First-principles data

compound, case, theory, remark, activation energy of the vacancy hop relative to Ru's own (barrier difference less binding) [eV]
Au atom occupying an Ru site in amorphous Ru72B28, avg. over sites, PBEsol on r2SCAN geometries, the same calculation in r2SCAN missed its lab check; a learned potential made the glass; some hops end in hardly any well; some hops differ from the host atom's; sites were chosen for an easy hop of the host's atom, -0.81
Re on Ru's site in amorphous Ru50Ti50, mean over sites, RPBE on r2SCAN geometries, the same calculation in r2SCAN missed its lab check; a learned potential made the glass; sites were chosen for an easy hop of the host's atom, 0.07
In atom occupying an Ru site in amorphous Ru50Zr50, avg. over sites, r2SCAN, this method missed its lab check; a learned potential made the glass; some hops differ from the host atom's; sites were chosen for an easy hop of the host's atom, -0.17